Simulation summary

| crystal | space group | system | method | remark | result |
|---|---|---|---|---|---|
| Ta(110) slab, initially bare, with O surface coverage of 26.1 atoms per square nanometre | - | reaction O(g) → O(surface), in-plane supercell area: 0.92 nm2 | RPBE//r2SCAN+rVV10 | r2SCAN+rVV10 missed its lab check; a rebuilt layer, which a real surface needn't reach | mean reaction energy (from zero up to this coverage) -6.80 eV |
| aqueous Si–N bond cleavage in Si(OH)3-NHSi(NH2)3 (Si3N4 cluster model) by H2O with the assistance of H3PO4 | - | explicit solvation by 3 further H2O, 1 mol dm⁻³ etchant, by an associative mechanism | r2SCAN-D4/SMD//B3LYP-D4 | this method missed its lab check | Gibbs energy of the fourth transition state relative to the separated reactants (Si-N breaks and H transfer, 25 °C) 10.3 kJ/mol; Gibbs energy of the product complex relative to the separated reactants (25 °C) -55.4 kJ/mol |
| gas-phase dissociative electron attachment e⁻ + MgCp(SiH3) → Mg(SiH3) + Cp⁻ | - | - | r2SCAN-D4//ωB97X-D3(BJ) | not checked against measurements | thermochemical threshold energy at 0 K 1.81 eV |
| hexafluorobutadiene adsorbed on Ge(100)-(2×1), with one OH and one H on each dimer, and every OH on the same side of the row | - | coverage 0.78 per nm², reacted: C4HOF6 (with OH from the surface, on Ge) | HSE06-D3//r2SCAN+rVV10 | not checked against measurements; other products may be lower | reactive adsorption energy from the gas (negative if exothermic) -1.46 eV |
| aqueous cleavage of the Si-Si bond of SiF3-SiF3 (a cluster model of silicon) by F⁻ | - | explicit solvation by 3 further H2O, 1 mol dm⁻³ etchant, by an associative mechanism | PBE0-D3(BJ)/SMD//B3LYP-D4 | this method missed its lab check; in ωB97M-V/SMD it lies below a neighboring minimum, so is no barrier from that side | Gibbs energy of the fourth transition state relative to the separated reactants (H transfer, 25 °C) -44.9 kJ/mol; Gibbs energy of the fifth transition state relative to the separated reactants (Si-O forms and 2 H transfers, 25 °C) -42.4 kJ/mol |
| Sc_Al in the surface plane of γ-TiAl(110) (Al termination) | - | orientation given in four-atom-cell notation | rev-vdW-DF2 | this method missed its lab check on pure metals | substitution energy (Sc taken from solid Sc, Al returned to solid Al) 0.26 eV; segregation energy (from the like site 5.5 Å deep, negative if this site is favored) -1.26 eV |
| α-cristobalite SiO2(101) slab with single (Q3) silanols at a coverage of 4.9 nm⁻² | - | C atom (in C4H12NO3Si; bonded to 3 H and N; one of 2 alike) of the adsorbed product of the step O-SiMe2(NMe2)* + O3 → O-SiMe(NMe2)(CH2-OOOH)* (earlier: SiMe2(NMe2)2 binds at O-H and loses NMe2 as HNMe2), at a coverage of 0.61/nm² | HSE06 ΔSCF on r2SCAN+rVV10 geometries | not checked against measurements; the product may have lower forms | core-level C 1s binding-energy shift (relative to C bonded to 3 H and N in gaseous SiMe2(NMe2)2) 0.16 eV |
| single GaSe-type InS layer on a single ZrSe2 layer in antiparallel orientation and AbC AccA registry | - | stacking notation starts at the bottom, capitals mark anions, common in-plane lattice imposed on the layers | rev-vdW-DF2 with spin-orbit coupling | not checked against measurements | valence band maximum relative to the vacuum above (at Γ) -5.754 eV; share of the valence band maximum on layer 1 from the bottom 100 %; share of the valence band maximum on layer 2 from the bottom 0.00 %; conduction band minimum relative to the vacuum above (at M) -5.340 eV; share of the conduction band minimum on layer 1 from the bottom 99 %; share of the conduction band minimum on layer 2 from the bottom 1 % |
| the reaction Al(C2H5)3* → Al(C2H5)2* + C2H5* on Al/Cu-terminated η2-CuAl(001) (axes b < c < a) | - | - | harmonic transition-state theory on rev-vdW-DF2 | this method missed its lab check on barriers; the saddle has no imaginary mode on a rigid slab | log10 of the forward rate constant in s⁻¹ (200 °C) 11.9; log10 of the forward rate constant in s⁻¹ (300 °C) 11.9; log10 of the forward rate constant in s⁻¹ (400 °C) 12.0; log10 of the backward rate constant in s⁻¹ (300 °C, per site at unit coverages) 8.1; log10 of the reaction probability per collision from the gas (300 °C) 0.0 |
| amorphous In-Zn mixed oxide with a molar In-to-Zn ratio of 2:1 | - | Zn atom (bonded to 4 O; 3.65 Å from the defect) at an O vacancy (charge 0; the missing O was bonded to 3 In; nearest metals In at 1.3 Å, In at 1.7 Å, In at 3.4 Å, Zn at 3.5 Å and In at 3.5 Å) | r2SCAN | not checked against measurements; a learned potential made the glass; the structure isn't a minimum in HSE06; it may ionize in a larger cell; includes a lasting rearrangement of the glass; with the core hole its sign may differ | initial-state Zn 1s binding-energy shift (relative to its element's mean in the defect-free film) 0.07 eV; initial-state Zn 1s binding-energy shift (relative to the same atom without the defect) -0.24 eV |
| interstitial C near the interface of SiO2 on 4H-SiC(11-20) | - | 2.5 Å into the amorphous SiO2 from interface 2, bonded to 2 O + 1 Si at charge +2, bonded to 2 O + 1 Si at charge -2 | HSE06 | one site in one model; its rebonding leaves an atom further out short of a bond | net spin moment (charge state -1) 1 μB; length of the C atom's shortest bond, to O (charge state -1) 1.195 Å; intrinsic atomic orbital (IAO) charge of the C atom (charge state -1) 0.29 e; largest Hirshfeld spin of one atom, on Si (charge state -1) 0.48 μB |
| cubic Y2O3 | Ia-3 | Sb substituting for Y, Y site type: 6 × O at mean 2.28 Å, spin polarization 0 μB at q = 0 and 1 μB at q = -1, metastable minimum used for q = -1 | HSE06 | one charge is never the lowest (negative U) | mass-weighted displacement ΔQ between the charge states (0/-1) 6.11 amu^½ Å; largest displacement of an atom between the charge states (0/-1) 0.49 Å |